{"compound": "OH-terminated α-cristobalite SiO2(101) with 4.9 single Si-OH groups per nm²", "system": "band of the wag of CH2 bonded to C and N (mixed with the umbrella of CH3 bonded to C; 4 modes per cell) at the reacting site after the step O-H* + Hf(NEt2)4 → O-Hf(NEt2)3* + HNEt2, cell area 1.6 nm²", "method": "r²SCAN+rVV10", "remark": "such values missed their lab check in r2SCAN+rVV10; the product may have lower forms", "intensity-weighted average harmonic wavenumber [1/cm]": 1388, "ω_harm (D in place of H) [1/cm]": 1181}
{"compound": "Si-N bond breaking by H2O (H3PO4-assisted, aqueous, Si3N4 cluster model Si(OH)3-NHSiF3)", "system": "with 3 extra explicit water molecules and 1 M etchant, via an associative route other than the lowest route identified", "method": "ωB97M-V/C-PCM//B3LYP-D4", "remark": "this method missed its lab check; ωB97M-V's Si-N barriers are far below those from measured etch rates", "free energy of activation ΔG_act (25 °C, max. rise from reactants or any prior minimum) [kJ mol⁻¹]": 91.5}
{"compound": "HF adsorbed on Si-terminated TaSi2(10-12) precovered with 15.7 F per nm²", "system": "1.53 nm² cell", "method": "r²SCAN+rVV10//rev-vdW-DF2", "remark": "the same calculation in rev-vdW-DF2 missed its lab check on clean surfaces; the surface itself rearranges; the layer rearranges into a lower form than its reference; the layer has a lower arrangement that the search missed; the search may have missed a lower arrangement of the layer; may include a further rebuilding of the surface", "chemisorption or physisorption energy (negative if bound) [eV]": -0.32, "coverage-induced change in adsorption energy from the clean surface (positive if weaker) [eV]": -0.09}
{"compound": "reaction Ru(dmbd)(CO)3* → Ru(CO)3* + dmbd* on Al-terminated RuAl(100) precovered with 14.9 Al per nm²", "system": "1.61 nm² cell, dmbd: 2,3-dimethylbutadiene", "method": "RPBE//rev-vdW-DF2", "remark": "the barrier may be far too high, as the path may not begin at the reactant's lowest pose; the layer is metastable; only an estimate, as no saddle converged; the clean surface's value is doubtful; further bonds break past the saddle; it binds differently on the clean surface", "ΔEa,app (covered − clean), with gas-phase reference states [eV]": 0.58}